DFT results

Crystal; Space group; Case; Functional; Surface energy [J/m2]
YPt2B (11-20); P6222, hexagonal; -; r2SCAN; 1.71
Ba2IrO4; I4/mmm; (001) surface; PBEsol; 0.36
YIrZn2; Cmcm; (001) surface; r2SCAN; 1.20
Hf6C5N; C2/m; (10-1) surface; r2SCAN; 1.80